Computed values

Cu7Zn4Al (P-1) by r2SCAN (remark: metallic, and in good metals electrons carry most of the heat) → K/G 3.21, longitudinal sound velocity 4.87 km s⁻¹, transverse elastic wave velocity vt 2.29 km s⁻¹, average sound velocity 2.57 km s⁻¹, characteristic Debye temperature Θ 332 K, κ_min 0.98 W/m·K
SrBiO3 (C2/m) by r2SCAN → K/G 2.46, longitudinal sound velocity 5.06 km s⁻¹, transverse elastic wave velocity vt 2.60 km s⁻¹, average sound velocity 2.91 km s⁻¹, characteristic Debye temperature Θ 346 K, κ_min 0.91 W/m·K
PbFeO4 (P2/c) by r2SCAN+U → K/G 2.46, longitudinal sound velocity 5.42 km s⁻¹, transverse elastic wave velocity vt 2.78 km s⁻¹, average sound velocity 3.12 km s⁻¹, characteristic Debye temperature Θ 411 K, κ_min 1.2 W/m·K
Ta10Al6B (P-31m) by r2SCAN (remark: metallic, and in good metals electrons carry most of the heat) → K/G 1.83, longitudinal sound velocity 5.26 km s⁻¹, transverse elastic wave velocity vt 2.95 km s⁻¹, average sound velocity 3.29 km s⁻¹, characteristic Debye temperature Θ 386 K, κ_min 0.97 W/m·K
Sr3Au2 (R-3) by r2SCAN (remark: metallic, and in good metals electrons carry most of the heat) → K/G 2.65, longitudinal sound velocity 2.62 km s⁻¹, transverse elastic wave velocity vt 1.31 km s⁻¹, average sound velocity 1.47 km s⁻¹, characteristic Debye temperature Θ 136 K, κ_min 0.28 W/m·K
La4Ni3Pb4 (R3) by r2SCAN (remark: metallic, and in good metals electrons carry most of the heat) → K/G 2.98, longitudinal sound velocity 2.94 km s⁻¹, transverse elastic wave velocity vt 1.41 km s⁻¹, average sound velocity 1.59 km s⁻¹, characteristic Debye temperature Θ 159 K, κ_min 0.36 W/m·K
La2CuAg (Pmc21) by r2SCAN (remark: metallic, and in good metals electrons carry most of the heat) → K/G 3.41, longitudinal sound velocity 3.22 km s⁻¹, transverse elastic wave velocity vt 1.48 km s⁻¹, average sound velocity 1.67 km s⁻¹, characteristic Debye temperature Θ 166 K, κ_min 0.38 W/m·K
La5Pt2O12 (C2/m) by r2SCAN → K/G 2.61, longitudinal sound velocity 5.36 km s⁻¹, transverse elastic wave velocity vt 2.70 km s⁻¹, average sound velocity 3.03 km s⁻¹, characteristic Debye temperature Θ 362 K, κ_min 0.96 W/m·K
Zr(H2PO4)(PO4)·2H2O (P21) by r2SCAN+rVV10 → K/G 1.95, longitudinal sound velocity 4.51 km s⁻¹, transverse elastic wave velocity vt 2.49 km s⁻¹, average sound velocity 2.78 km s⁻¹, characteristic Debye temperature Θ 369 K, κ_min 1.1 W/m·K
Na3POS3 (Cmc21) by r2SCAN → K/G 2.04, longitudinal sound velocity 4.77 km s⁻¹, transverse elastic wave velocity vt 2.60 km s⁻¹, average sound velocity 2.90 km s⁻¹, characteristic Debye temperature Θ 317 K, κ_min 0.75 W/m·K
Sc3FeGa3Sn2 (P-62m) by r2SCAN (remark: metallic, and in good metals electrons carry most of the heat) → K/G 1.63, longitudinal sound velocity 4.89 km s⁻¹, transverse elastic wave velocity vt 2.84 km s⁻¹, average sound velocity 3.15 km s⁻¹, characteristic Debye temperature Θ 350 K, κ_min 0.82 W/m·K
Mn3FeIr12 (P4/mmm) by r2SCAN (remark: metallic, and in good metals electrons carry most of the heat) → K/G 1.78, longitudinal sound velocity 5.19 km s⁻¹, transverse elastic wave velocity vt 2.94 km s⁻¹, average sound velocity 3.27 km s⁻¹, characteristic Debye temperature Θ 405 K, κ_min 1.1 W/m·K
GeSbSe (C2/m) by r2SCAN+rVV10 → K/G 1.67, longitudinal sound velocity 2.91 km s⁻¹, transverse elastic wave velocity vt 1.68 km s⁻¹, average sound velocity 1.86 km s⁻¹, characteristic Debye temperature Θ 182 K, κ_min 0.37 W/m·K
CuMgCr4Se8 (F-43m) by r2SCAN (remark: metallic, and in good metals electrons carry most of the heat) → K/G 3.27, longitudinal sound velocity 4.46 km s⁻¹, transverse elastic wave velocity vt 2.08 km s⁻¹, average sound velocity 2.34 km s⁻¹, characteristic Debye temperature Θ 253 K, κ_min 0.63 W/m·K
V2P (P-62m) by r2SCAN (remark: metallic, and in good metals electrons carry most of the heat) → K/G 2.05, longitudinal sound velocity 7.86 km s⁻¹, transverse elastic wave velocity vt 4.28 km s⁻¹, average sound velocity 4.77 km s⁻¹, characteristic Debye temperature Θ 613 K, κ_min 1.7 W/m·K
Y6CP2Te3 (C2/m) by r2SCAN (remark: metallic, and in good metals electrons carry most of the heat) → K/G 1.49, longitudinal sound velocity 5.23 km s⁻¹, transverse elastic wave velocity vt 3.12 km s⁻¹, average sound velocity 3.45 km s⁻¹, characteristic Debye temperature Θ 352 K, κ_min 0.75 W/m·K
Tm4Rh7Ge6 (Im-3m) by r2SCAN (remark: metallic, and in good metals electrons carry most of the heat) → K/G 1.72, longitudinal sound velocity 5.05 km s⁻¹, transverse elastic wave velocity vt 2.89 km s⁻¹, average sound velocity 3.21 km s⁻¹, characteristic Debye temperature Θ 374 K, κ_min 0.92 W/m·K
Sc5Pd9Si7 (P-6) by r2SCAN (remark: metallic, and in good metals electrons carry most of the heat) → K/G 2.21, longitudinal sound velocity 5.93 km s⁻¹, transverse elastic wave velocity vt 3.15 km s⁻¹, average sound velocity 3.52 km s⁻¹, characteristic Debye temperature Θ 417 K, κ_min 1.1 W/m·K
SrAg2BS4 (I-42m) by r2SCAN (remark: metallic, and in good metals electrons carry most of the heat) → K/G 2.53, longitudinal sound velocity 4.57 km s⁻¹, transverse elastic wave velocity vt 2.32 km s⁻¹, average sound velocity 2.60 km s⁻¹, characteristic Debye temperature Θ 288 K, κ_min 0.71 W/m·K
GdAgS2 (P41212) by r2SCAN → K/G 2.26, longitudinal sound velocity 3.79 km s⁻¹, transverse elastic wave velocity vt 2.00 km s⁻¹, average sound velocity 2.23 km s⁻¹, characteristic Debye temperature Θ 233 K, κ_min 0.53 W/m·K
VPd4Ag (Pmmm) by r2SCAN (remark: metallic, and in good metals electrons carry most of the heat) → K/G 2.64, longitudinal sound velocity 4.79 km s⁻¹, transverse elastic wave velocity vt 2.40 km s⁻¹, average sound velocity 2.70 km s⁻¹, characteristic Debye temperature Θ 325 K, κ_min 0.88 W/m·K
LaRu2Sn2B (P4/mmm) by r2SCAN (remark: metallic, and in good metals electrons carry most of the heat) → K/G 1.65, longitudinal sound velocity 5.36 km s⁻¹, transverse elastic wave velocity vt 3.10 km s⁻¹, average sound velocity 3.44 km s⁻¹, characteristic Debye temperature Θ 386 K, κ_min 0.91 W/m·K
YIr2GaSi (P4/nmm) by r2SCAN (remark: metallic, and in good metals electrons carry most of the heat) → K/G 3.29, longitudinal sound velocity 4.75 km s⁻¹, transverse elastic wave velocity vt 2.21 km s⁻¹, average sound velocity 2.49 km s⁻¹, characteristic Debye temperature Θ 288 K, κ_min 0.77 W/m·K
Zr2Pt9Zn (P4/mmm) by r2SCAN (remark: metallic, and in good metals electrons carry most of the heat) → K/G 2.49, longitudinal sound velocity 4.55 km s⁻¹, transverse elastic wave velocity vt 2.33 km s⁻¹, average sound velocity 2.61 km s⁻¹, characteristic Debye temperature Θ 310 K, κ_min 0.81 W/m·K
CsCl-type LaHg (Pm-3m) by r2SCAN (remark: metallic, and in good metals electrons carry most of the heat) → K/G 3.20, longitudinal sound velocity 2.88 km s⁻¹, transverse elastic wave velocity vt 1.35 km s⁻¹, average sound velocity 1.52 km s⁻¹, characteristic Debye temperature Θ 147 K, κ_min 0.33 W/m·K
In4SnSe7 (Pc) by r2SCAN+rVV10 → K/G 2.21, longitudinal sound velocity 2.78 km s⁻¹, transverse elastic wave velocity vt 1.48 km s⁻¹, average sound velocity 1.65 km s⁻¹, characteristic Debye temperature Θ 156 K, κ_min 0.32 W/m·K
Hf6InN (R-3) by r2SCAN (remark: metallic, and in good metals electrons carry most of the heat) → K/G 2.15, longitudinal sound velocity 4.09 km s⁻¹, transverse elastic wave velocity vt 2.19 km s⁻¹, average sound velocity 2.45 km s⁻¹, characteristic Debye temperature Θ 270 K, κ_min 0.65 W/m·K
CuCoS2 (R-3m) by r2SCAN → K/G 2.85, longitudinal sound velocity 5.75 km s⁻¹, transverse elastic wave velocity vt 2.81 km s⁻¹, average sound velocity 3.16 km s⁻¹, characteristic Debye temperature Θ 373 K, κ_min 0.99 W/m·K
WMo (P4/nmm) by r2SCAN (remark: metallic, and in good metals electrons carry most of the heat) → K/G 2.07, longitudinal sound velocity 5.75 km s⁻¹, transverse elastic wave velocity vt 3.11 km s⁻¹, average sound velocity 3.47 km s⁻¹, characteristic Debye temperature Θ 412 K, κ_min 1.1 W/m·K
(AsCl4)(AsF6) (P4/n) by r2SCAN+rVV10 → K/G 2.02, longitudinal sound velocity 3.00 km s⁻¹, transverse elastic wave velocity vt 1.63 km s⁻¹, average sound velocity 1.82 km s⁻¹, characteristic Debye temperature Θ 205 K, κ_min 0.50 W/m·K
Rh4Zn5Ge (C2/m) by r2SCAN (remark: metallic, and in good metals electrons carry most of the heat) → K/G 2.85, longitudinal sound velocity 5.01 km s⁻¹, transverse elastic wave velocity vt 2.45 km s⁻¹, average sound velocity 2.75 km s⁻¹, characteristic Debye temperature Θ 343 K, κ_min 0.97 W/m·K
Hf8C5N3 (R-3m) by r2SCAN (remark: metallic, and in good metals electrons carry most of the heat) → K/G 1.27, longitudinal sound velocity 6.38 km s⁻¹, transverse elastic wave velocity vt 3.95 km s⁻¹, average sound velocity 4.36 km s⁻¹, characteristic Debye temperature Θ 564 K, κ_min 1.5 W/m·K